Calculated properties

## uncovered (0001) face of cobalt, C atom (bonded to 3 H and N; one of 6 alike) of intact adsorbed SiH(NMe2)3, coverage 1.19 per nm²
r2SCAN+rVV10 results
remark: at best metastable, as a reacted form is lower
C-H bond length (min): 1.09 Å
largest bond length d(C–H): 1.10 Å
C-N bond distance: 1.45 Å
perpendicular height above the outermost heavy atom of the adsorbate-free substrate: 3.9 Å

## hydroxylated wurtzite ZnO(0001) with a bridging OH density of 5.6 × 10¹⁴ cm⁻², C atom (bonded to 3 H and N; one of 2 alike) of intact adsorbed HNMe2, coverage 0.92 per nm²
r2SCAN+rVV10 results
remark: the slab has an unscreened polarization field; a bond of the surface opens
C-H bond length (min): 1.09 Å
largest bond length d(C–H): 1.10 Å
C-N bond distance: 1.46 Å
perpendicular height above the outermost heavy atom of the adsorbate-free substrate: 1.4 Å

## pristine AlN (10-10) facet, C atom (in C4H10Al; bonded to 3 H and C; C-C 1.55 Å) of reacted AlEt3 (split into C4H10Al (on Al and N) and C2H5 (on Al)), coverage 1.08 per nm²
r2SCAN+rVV10 results
remark: other products may be lower
C-H bond length (min): 1.09 Å
largest bond length d(C–H): 1.10 Å
perpendicular height above the outermost heavy atom of the adsorbate-free substrate: 2.8 Å

## pristine Cu2O (111) facet, C atom (in C2H5Zn; bonded to 3 H and C, and to Cu of the surface) of reacted ZnEt2 (split into C2H5Zn (on Cu and O) and C2H5O (with O from the slab, with no bond to the surface)), coverage 0.81 per nm²
r2SCAN+rVV10 results
remark: another termination may be more stable; the surface is metastable, as it has a lower form; includes a rearrangement of the slab; other products may be lower
C-H bond length (min): 1.09 Å
largest bond length d(C–H): 1.12 Å
C-C bond distance: 1.53 Å
C(adsorbate)-Cu(surface) bond distance: 2.24 Å
perpendicular height above the outermost heavy atom of the adsorbate-free substrate: 1.6 Å

## surface-hydroxylated m-HfO2(-111) (2.3 OH_t and 2.3 OH_br per nm²), C atom (in C4H10Ga; bonded to 3 H and C; 1.4 Å above the adsorbate-free surface's top heavy atom) of the adsorbed product of the step O-H* + GaEt3 → O-GaEt2* + C2H6, coverage 0.76 per nm²
r2SCAN+rVV10 results
remark: the product may have lower forms
C-H bond length (min): 1.09 Å
largest bond length d(C–H): 1.10 Å
C-C bond distance: 1.53 Å

## uncovered (110) face of tantalum, C atom (in C6H18HfN3; bonded to 3 H and N; C-N 1.47 Å; one of 5 alike) of the adsorbed product of the step Hf(NMe2)4 → Hf(NMe2)3* + NMe2*, coverage 0.81 per nm²
r2SCAN+rVV10 results
remark: the product may have lower forms
C-H bond length (min): 1.09 Å
largest bond length d(C–H): 1.10 Å
perpendicular height above the outermost heavy atom of the adsorbate-free substrate: 3.2 Å

## hydroxylated bixbyite In2O3(111) substrate with 3.4 × 10¹⁴ bridging OH groups/cm², C atom (in C4H12NSi; bonded to 2 H, N and C; one of 2 alike) of the adsorbed product of the step O-H* + SiH2(NEt2)2 → O-SiH2(NEt2)* + HNEt2, coverage 0.56 per nm²
r2SCAN+rVV10 results
remark: the product may have lower forms
C-H bond length (min): 1.09 Å
largest bond length d(C–H): 1.10 Å
C-N bond distance: 1.50 Å
C-C bond distance: 1.52 Å
perpendicular height above the outermost heavy atom of the adsorbate-free substrate: 1.9 Å